We ran RPBE//rev-vdW-DF2 on the reaction Rh(hfac)(CO)2* → Rh(CO)2* + hfac* on Rh(211) precovered with 5.6 NH per nm² (1.78 nm² cell, hfac: hexafluoroacetylacetonate) (remark: a lower path may have been missed; DFT didn't follow the whole path; the reactant is unbound in this method, so this means little; the top lies below the separated reactants or products) and found that its activation barrier relative to the adsorbed reactant is -0.22 eV.
When the reaction Ru(C2H5)Cp(CO)2* → Ru(C2H5)(CO)2* + (Cp)* on Ru(0001) precovered with 7.5 CO per nm² (1.59 nm² cell) is calculated with optB88-vdW//rev-vdW-DF2 (remark: the same calculation in rev-vdW-DF2 missed its lab check on clean surfaces' barriers; DFT didn't follow the whole path), the activation barrier relative to the adsorbed reactant is 1.85 eV and the transition-state energy relative to the gas-phase reactant is -0.44 eV.
We ran RPBE//rev-vdW-DF2 on the reaction CH3CH2I* → CH2CH2I* + H* on Mo(110) precovered with 1.8 CH2CHCHCH2 per nm² (1.12 nm² cell) (remark: the layer has a lower arrangement that the search missed; the saddle is mainly another motion than the bond's breaking; further bonds break past the saddle) and found that its activation barrier relative to the adsorbed reactant is 0.27 eV.
When the reaction N2H4* → NH2NH* + H* on Ir(111) precovered with 3.1 acac per nm² (1.61 nm² cell, acac: acetylacetonate) is calculated with optB88-vdW//rev-vdW-DF2 (remark: the same calculation in rev-vdW-DF2 missed its lab check on clean surfaces' barriers; the layer rearranges into a higher form than its reference, and a lower one may exist; the layer has a lower arrangement that the search missed; the barrier may be too high, as the path starts above the reactants' lowest state; the search may have missed a lower arrangement of the layer), the activation barrier relative to the adsorbed reactant is 1.02 eV.